First-principles data

According to GFN1-xTB (tight binding), InAl3P4 in Pmm2 has a bulk modulus of 70 GPa.
At the PET-MAD-S 1.6+D3(BJ) (machine-learned potential) level, chalcopyrite CdGeP2 in I-42d shows a bulk modulus of 72 GPa.
At the PBEsol level, FeGe2 in P42/mnm shows a bulk modulus of 131 GPa.
At the PBEsol level, Al2Y4La in No. 166 shows a bulk modulus of 51 GPa.
According to PBEsol, Cu3NiLa3 in No. 12 has a bulk modulus of 60 GPa.
At the PBEsol level, PbZn2Hf3 in No. 123 shows a bulk modulus of 108 GPa.
According to MACE-MPA-0 (machine-learned potential), In6AsSb5 in No. 38 (remark: doubtful: it relaxed to a cell whose proportions differ from the given one's by over 8%) has a bulk modulus of 35 GPa.
At the PET-OMat-S (machine-learned potential) level, Sn2Sr5 in No. 15 shows a bulk modulus of 20 GPa.
At the PBEsol level, ZnHf3O in No. 63 shows a bulk modulus of 161 GPa.
According to PBEsol, Pd3Zn2O8 in C2/m has a bulk modulus of 143 GPa.
According to PBEsol, RuV2 in No. 164 has a bulk modulus of 258 GPa.
According to PBEsol, PdTi2SiGe in No. 26 has a bulk modulus of 161 GPa.
According to PET-MAD-S 1.6 (machine-learned potential), MgHgS2 in Cm has a bulk modulus of 56 GPa.
According to PBEsol, Au3V in No. 129 has a bulk modulus of 178 GPa.
According to PBEsol, Zn2AuBaSi in No. 107 has a bulk modulus of 73 GPa.
According to PET-MAD-S 1.6+D3(BJ) (machine-learned potential), ThNAt in No. 129 has a bulk modulus of 35 GPa.
At the PET-OMat-S (machine-learned potential) level, Cu3YP2 in No. 12 shows a bulk modulus of 80 GPa.
At the PBEsol level, ZnHg2MgSe4 in No. 121 shows a bulk modulus of 53 GPa.
At the optB88-vdW level, In2CuAuTe4 in No. 82 shows a bulk modulus of 43 GPa.
According to r2SCAN+D3(BJ), La2SiBr2 in No. 12 has a bulk modulus of 25 GPa.
According to PBEsol, Y2Cs2S3Te in No. 156 has a bulk modulus of 41 GPa.
According to SevenNet-l3i5 (machine-learned potential), YLuW2N6 in C2/c has a bulk modulus of 101 GPa.
According to PBEsol, RbBr in R3m has a bulk modulus of 14 GPa. Measurements on RbBr (Fm-3m) find a bulk modulus of 13 GPa (polycrystal, 298 K).
According to MACE-MPA-0 (machine-learned potential), Ga2Co3Fe3 in No. 47 has a bulk modulus of 184 GPa.